Simulation summary

HSE gives Sr_{Al} in tetragonal InAlP2 (P-4m2, #115) (each chemical potential set to the energy per atom of the pure element) (remark: not checked against measurements) a formation energy with the Fermi level at midgap of 1.00 eV, a favored charge state for the Fermi level at the gap center of -1 e, a formation energy (charge 0, Fermi level at VBM) of 1.78 eV and a formation energy (charge -1, Fermi level at VBM) of 2.13 eV.

r2SCAN with HSE06 band edges predicts that Ni_{i} in rutile magnesium difluoride (each chemical potential set to the energy per atom of the pure element) (remark: a lower state may be missing; an unsure finite-size correction; not checked against measurements) has a formation energy with the Fermi level at midgap of 3.08 eV and a favored charge state for the Fermi level at the gap center of 2 e.

r2SCAN with HSE06 band edges predicts that Ba_{Y} in monoclinic YAl3N4 (Cm, #8) (chemically ordered alloy, elemental reservoirs (Δμi = 0 for all species)) (remark: not checked against measurements) has a formation energy with the Fermi level at midgap of 5.67 eV and a favored charge state for the Fermi level at the gap center of -1 e.

rev-vdW-DF2 with HSE06 band edges gives Zn_{Ge} in triclinic Ge4Se3S (P-1, #2) (ordered alloy, Wyckoff position 2i, coordination 1 S + 2 Se, d_avg = 2.53 Å, Δμ = 0 relative to the pure elements) (remark: not checked against measurements) a formation energy with the Fermi level at midgap of -0.08 eV and a favored charge state for the Fermi level at the gap center of 0.00 e.

rev-vdW-DF2 with HSE06 band edges predicts that Na_{Hf} in CdI2-type hafnium disulphide (each chemical potential set to the energy per atom of the pure element) (remark: not checked against measurements) has a formation energy with the Fermi level at midgap of 4.56 eV and a favored charge state for the Fermi level at the gap center of -3 e.

HSE gives P_{Te} in rhombohedral Bi3SbTe6 (R-3m, #166) (ordered alloy, 6c site coordinated by 3 Bi (mean distance 3.07 Å), elemental reservoirs) (remark: not checked against measurements) a formation energy with the Fermi level at midgap of 1.04 eV, a favored charge state for the Fermi level at the gap center of -1 e and a formation energy (charge -1, Fermi level at VBM) of 1.40 eV.

HSE gives K_{Bi} in tellurobismuthite (bismuth(III) telluride) (each chemical potential set to the energy per atom of the pure element) (remark: not checked against measurements) a formation energy with the Fermi level at midgap of -0.68 eV, a favored charge state for the Fermi level at the gap center of -2 e, a formation energy (charge 0, Fermi level at VBM) of -0.04 eV and a formation energy (charge -2, Fermi level at VBM) of 0.19 eV.

HSE predicts that Pb on Ga's site in zinc-blende GaP (F-43m) (with the pure elements as reservoirs) (remark: not checked against measurements) has a formation energy with the Fermi level at midgap of 2.36 eV, a favored charge state for the Fermi level at the gap center of 1 e, a formation energy (charge +1, Fermi level at VBM) of 1.23 eV, a formation energy (charge 0, Fermi level at VBM) of 2.90 eV and a formation energy (charge -1, Fermi level at VBM) of 4.86 eV.

r2SCAN+rVV10 with HSE06 band edges gives Re_{Al} in tetragonal GaAlSb2 (P-4m2, #115) (chemically ordered alloy, elemental reservoirs (Δμi = 0 for all species)) (remark: not checked against measurements) a formation energy with the Fermi level at midgap of 3.63 eV and a favored charge state for the Fermi level at the gap center of 0.00 e.

rev-vdW-DF2 with HSE06 band edges gives K_{Bi} in rhombohedral bismuth triselenide (R-3m, #166) (each chemical potential set to the energy per atom of the pure element) (remark: not checked against measurements) a formation energy with the Fermi level at midgap of -0.36 eV and a favored charge state for the Fermi level at the gap center of -2 e.

rev-vdW-DF2 with HSE06 band edges predicts that Gd_{Ba} in tetragonal perovskite barium titanium oxide (each chemical potential set to the energy per atom of the pure element) (remark: the perfect host is probably unstable at 0 K; the guest's 4f shell is frozen; not checked against measurements) has a formation energy with the Fermi level at midgap of -1.62 eV and a favored charge state for the Fermi level at the gap center of 1 e.

HSE predicts that K_{i} in orthorhombic MgZnO2 (Pmc2_1, #26) (chemically ordered alloy, elemental reservoirs (Δμi = 0 for all species)) (remark: a lower state may be missing; not checked against measurements) has a formation energy with the Fermi level at midgap of 2.59 eV, a favored charge state for the Fermi level at the gap center of 1 e and a formation energy (charge +1, Fermi level at VBM) of 0.66 eV.